Calculated properties

Compound & Space group & System & Functional & Remark & Result \\
\hline
gaseous SnF3(OH) & - & name: trifluoro(hydroxo)tin & G0W0@ωB97X-D3(BJ)//ωB97X-D3(BJ) & not checked against measurements & binding energy of occupied level 8, counted from the highest, with levels of like energy grouped 32.1 eV; binding energy of occupied level 9, counted from the highest, with levels of like energy grouped 36.7 eV \\
amorphous In-Ga-Zn oxide (In:Ga:Zn = 3:2:1) & - & O atom (bonded to 2 Ga and 2 Zn at 1.83 to 2.14 Å), defect-free, quenched sample 8 & r2SCAN with semicore states & such values missed their lab check; a learned potential made the glass & ¹⁷O quadrupolar coupling constant C_Q 3.64 MHz \\
α-Al2O3 & R-3c & La on Al's site next to interstitial Cu, charge +3, spin 1, about C1 symmetry, nucleus: Cu with 6 O at 1.87 to 1.93 Å and 1 Al at 2.27 Å, part of the defect and with the most spin & r2SCAN on HSE06 geometries & - & spin-up minus spin-down electron count in the atom's Voronoi cell 0.945 electrons \\
the reaction Si2Cl6* → 2 SiCl3* on Ni/Si-terminated NiSi(111) precovered with 2.6 PF3 per nm² & - & 1.16 nm² cell & rev-vdW-DF2 & this method missed its lab check on clean surfaces' barriers; only an estimate, as no saddle converged; further bonds break past the saddle & reaction barrier measured from the adsorbed reactant 1.30 eV; E$_{TS}$ − E(gas-phase reactant) 0.84 eV \\
2H-WSe$_{2}$ (space group P63/mmc) with Tc replacing 4.17% of the W atoms (6.7×10²⁰ cm⁻³) & - & bulk layered material, dopants in the neutral charge state, periodically repeated, pristine-host r2SCAN+rVV10 cell, C2v (mm2) point symmetry at the dopant site, without SOC & r2SCAN on r2SCAN+rVV10 geometries & not checked against measurements; another form is close in energy, and other methods may prefer it & band center of the minority-spin Tc d impurity band in the conduction band relative to E$_{VBM}$ 1.41 eV; minority-spin Tc d resonant band minimum in the conduction band relative to the VBM 1.11 eV; top of the minority-spin Tc d level in the conduction band above the valence band edge 1.64 eV; filling fraction of the minority-spin Tc d level resonant with the conduction band 0.0 %; Tc-projected weight of the minority-spin Tc d level within the conduction band 30 % \\
reaction of W(NH$_{2}$)$_{3}$Cl$_{3}$ with NH$_{3}$ to form W(NH$_{2}$)$_{4}$Cl$_{2}$ and HCl in the gas phase & - & - & r2SCAN-D4//ωB97X-D3(BJ) & the same calculation in ωB97M-V missed its lab check on transition metals' reaction enthalpies & enthalpy of reaction at 298 K 55.7 kJ/mol \\
cluster of 4 cobalt atoms on the otherwise adsorbate-free (110) face of rutile TiO$_{2}$ & - & lowest total energy among the structures sampled, no cluster-surface reaction & r2SCAN+rVV10 & this method missed its lab check; an atom lies within the surface; includes the cost of raising sunken adatoms to the surface; includes a change of depth between the clusters; depends on the slab's thickness & detachment energy of one atom to an isolated adatom -0.10 eV \\
reaction Si(OH)$_{3}$-SiH(SiH$_{3}$)$_{2}$ + HF$_{2}$⁻ (Si-Si cleavage, aqueous, Si cluster model) & - & with 3 extra explicit water molecules and 1 M etchant, via an associative route & r2SCAN-D4/SMD//B3LYP-D4 & this method missed its lab check; the change with temperature is unreliable & log10(k$_{Eyring}$/s⁻¹) per bond at 80 °C with 1 mol/L etchant 4.7 \\
gaseous [LiI]2 & - & name: lithium iodide dimer & G0W0@ωB97X-D3(BJ)//ωB97X-D3(BJ) & - & binding energy of occupied level 1, counted from the highest, with levels of like energy grouped 9.3 eV \\
Ru$_{2}$Al$_{3}$ & I4/mmm & Re diffusing by the vacancy mechanism, Al-site substitutional–vacancy pair, vacancy also on the Al site & RPBE on r2SCAN geometries & the same calculation in r2SCAN missed its lab check & extrinsic diffusion activation energy (fixed vacancy concentration) 0.68 eV \\
2H-MoSe2 (P63/mmc) with O on 2.08% of the Se sites (6.7×10²⁰ cm⁻³) & - & bulk layered crystal, periodic array of neutral dopants, at the undoped r2SCAN+rVV10 lattice, no spin-orbit coupling & TASK on r2SCAN+rVV10 geometries & not checked against measurements & number of mobile carriers per dopant in the bands of the host 0.00 \\
ZrSSe/SnSe$_{2}$ heterobilayer (top/bottom) in AbC/AcB stacking, upper layer Se-Zr-S bottom to top & - & stacking order: bottom → top, anions: uppercase, in-plane lattices: strained to match & HSE06 on r2SCAN+rVV10 geometries & not checked against measurements & calculated bandgap 1.33 eV \\
Ge(110) surface with each topmost Ge atom bonded to one H atom & - & etch step (*Ge)(*GeH)GeBr2 + HBr(g) → (*Ge)GeBr3 + *GeH2 (HBr breaking the Ge-Ge chain bond; once the site has reacted with 1 HBr), lateral cell size: 1.36 nm² & RPBE//r2SCAN+rVV10 & not checked against measurements & reactant adsorption energy (negative if bound) 0.06 eV \\
amorphous multicomponent oxide with In, Ga and Zn cations in a mole ratio of 1:2:1 & - & O atom (neighbours Ga at 1.87 Å (which has 4 O), Zn at 2.08 Å (4 O), In at 2.18 Å (6 O), In at 2.40 Å (6 O); 2.6 Å from the defect) at an O vacancy (charge +2; the missing O was bonded to 1 In and 2 Ga; nearest metals In at 2.4 Å, Ga at 2.4 Å, Zn at 2.7 Å, Zn at 2.8 Å and Zn at 3.0 Å) & DFT-r2SCAN & such values missed their lab check; a learned potential made the glass & ¹⁷O quadrupolar coupling constant C_Q -3.26 MHz; EFG asymmetry parameter η 0.82 \\
H$_{2}$ dissociation (H$_{2}$* → 2 H*) on Ir(111) with 2.5 preadsorbed Cp ligands per nm² & - & periodic surface cell of 1.61 square nanometres & rev-vdW-DF2 & this method missed its lab check on clean surfaces' barriers; the saddle is mainly another motion than the bond's breaking & reaction barrier measured from the adsorbed reactant 0.21 eV; E$_{TS}$ − E(separately adsorbed products) 1.03 eV; E$_{TS}$ − E(gas-phase reactant) 0.10 eV \\
the reaction CH3CH2I* → C2H5* + I* on Rh(111) precovered with 9.9 CO per nm² & - & 1.01 nm² cell & harmonic transition-state theory on RPBE//rev-vdW-DF2 & - & log10 of the backward rate constant in site⁻¹ s⁻¹ at 300 °C and unit coverages 6.5 \\
bare Mo(110) & - & surface Mo atom (bonded to 10 Mo, and to C of the adsorbate; level with the adsorbate-free surface's top heavy atom; one of 2 alike) beside intact adsorbed RuCp2, coverage 0.89 per nm² & RPBE ΔSCF on r2SCAN+rVV10 geometries & its lab check passed, but had no case like this; partly dissociated, with a bond stretched by over 18% & Mo 3d5/2 binding energy (referenced to the Fermi level, calibrated to one measured line) 227.71 eV; XPS chemical shift of Mo 3d5/2 from the substrate component -0.19 eV \\
Ca and Ti co-doped wurtzite Al$_{0.67}$Sc$_{0.33}$N (8.33% and 8.33% of cation sites, respectively) & - & fully relaxed, one Al$_{24}$Sc$_{16}$Ti$_{4}$Ca$_{4}$N$_{48}$ SQS, lowest unconstrained polarization switching pathway found for 48 f.u. & r2SCAN+rVV10 & not checked against measurements & polarization switching barrier 47.9 meV per formula unit \\
3C-SiC (space group F-43m) doped with 3.0×10²¹ cm⁻³ Pb occupying 6.25% of the Si sites & - & regularly spaced neutral dopants, constrained to the pristine r2SCAN cell, no SO coupling & LAK on r2SCAN geometries & not checked against measurements & ΔE$_{VBM}$ (doped minus undoped, host cores aligned) 0.085 eV; spectral weight P$_{Km}$(k) of the valence band edge state 79 %; atom-projected weight of Pb at the valence band edge E$_{V}$ 7.2 %; dopant-induced CB edge shift (host-core reference) 0.097 eV; Bloch spectral weight of the CB edge 92 %; Pb character of the CBM 6.1 % \\
perovskite BaZrO$_{3}$:Zn,Nb (1 Zn_Zr + 2 Nb_Zr per 8 f.u.) & - & minimum-energy configuration among those sampled, fully optimized, P4/m symmetry, a ≤ b ≤ c in pseudocubic notation & r2SCAN+rVV10 & this method missed its lab check; its symmetry isn't settled & wavenumber of the soft transverse optical phonon polarised along a 109 cm⁻¹; soft-mode frequency along the b axis 77 cm⁻¹; soft-mode frequency (E ∥ c) 77 cm⁻¹; relative weight of the soft mode in the phonon part of the permittivity (E ∥ a) 0.42; soft-mode fraction of the ionic dielectric tensor component ε$_{ion}$,bb 0.23; soft-mode fraction of the ionic dielectric constant along c 0.23 \\
gaseous LaI2 & - & name: lanthanum diiodide & binary-encounter-Bethe (BEB) theory on G0W0 levels//ωB97X-D3(BJ) & not checked against measurements & total electron impact ionisation cross-section at 50 eV 19.0 Å²; total electron impact ionisation cross-section at 70 eV 18.2 Å²; total electron impact ionisation cross-section at 100 eV 16.4 Å²; total electron impact ionisation cross-section at 200 eV 11.7 Å²; total electron impact ionisation cross-section at 500 eV 6.35 Å²; total electron impact ionisation cross-section at 1000 eV 3.73 Å² \\
amorphous In-Ga-Zn oxide (In:Ga:Zn = 1:4:1) & - & Ga atom (bonded to 4 O; 3.61 Å from the defect) at an O vacancy (charge +2; the missing O was bonded to 2 Ga and 1 Zn; nearest metals Ga at 2.3 Å, Zn at 2.4 Å, Ga at 2.6 Å, Ga at 3.5 Å and Ga at 3.6 Å) & DFT-r2SCAN & such values missed their lab check; a learned potential made the glass & nuclear quadrupole coupling constant C_Q of ⁷¹Ga -15.4 MHz; EFG asymmetry parameter η 0.39 \\
oxygen-vacancy–hydrogen complex near the interface of m-HfO$_{2}$(001) grown on a-SiO$_{2}$ & - & z = 5.9 Å into m-HfO$_{2}$, with z = 0 at interface 1 & DFT-HSE06 & one site in one model; a metastable level; the passivant doesn't stay bonded at the defect; its depth differs with its charge; this method missed its lab check & height of the +3/+2 charge-state transition level above the valence band maximum of monoclinic HfO$_{2}$ 3.47 eV; height of the +2/+1 charge-state transition level above the valence band maximum of monoclinic HfO$_{2}$ 1.07 eV \\
wurtzite aluminum nitride & - & complex formed by a N vacancy defect and a substitutional Be impurity at the Al site, charge state -1, Cs symmetry & HSE06 at r2SCAN's lattice & - & mean separation of the defect's beryllium atom from 3 neighbouring nitrogen atoms 1.719 Å \\